Simulation summary

r2SCAN meta-GGA gives AlB2-type magnesium diboride in P6/mmm an intrinsic resistivity at 300 K of 6.5 μΩ·cm. As measured, it has a resistivity of 10 μΩ cm (AlB2 type, 300 K, clean sample).